Simulation summary

MgPtSn (10-10) (P-62m, no. 189), thickness t = 10.7 Å; r²SCAN; work function 4.48 eV
HfTiS4 (P21, no. 4); SevenNet-l3i5 (machine-learned potential) (remark: without LO-TO splitting); ω_max(Γ) 366 cm-1
GaB4P5 (R3m, no. 160), point defect Al_Ga, 1 out of 4; r2SCAN+SOC (remark: doubtful: it includes the strain energy of another functional's geometry); substitution energy E_sub -0.32 eV
SrGeSe3 (C2/m, no. 12); HSE06; calculated largest gap near E_F 2.023 eV; calculated HOMO-LUMO gap 2.023 eV
AlVO4 (F-43m), Ge substituting for Al, 12.5% Ge; PBEsol; cell spin magnetic moment 1 Bohr magnetons; largest on-site spin moment 0.154 Bohr magnetons
HfNb2VC4 (100) (I4/mmm, no. 139), thickness t = 11.1 Å; HSE06; average DOS within approximately ±0.2 eV of the Fermi level 0.319 states/eV per atom
Rb2SrSn2Se4 (010) (C2/m, no. 12), thickness t = 8.4 Å; TM (remark: doubtful: it includes the strain energy of another functional's geometry); surface energy γ 0.36 J/m²
Ga6P4AsSb (Pm, no. 6), point defect Si_As, 1 out of 4; HSE06; calculated largest gap near E_F 0.954 eV; calculated HOMO-LUMO gap 0.000 eV
La2Ir3CuP4 (P-4m2, no. 115), point defect Cu_La^{0}, 30-atom supercell; PBEsol; average outward displacement of the defect's nearest neighbors -0.038 Å; displacement d_max of the most displaced host atom 0.675 Å
LaRhAsO (P4/nmm, no. 129); rMS-RPBEl; average DOS within approximately ±0.4 eV of the Fermi level 0.477 states/eV per atom
GaAlBP3 (P3m1), neutral P vacancy (site 1 of 6), 48-atom cell, from the pure elements; HSE06 (remark: doubtful: it includes the strain energy of another functional's geometry); formation energy E_f 3.69 eV
ZrCoGe (010) (Pnma, no. 62), thickness t = 9.7 Å; WC; average DOS within approximately ±0.2 eV of the Fermi level 0.861 states/eV per atom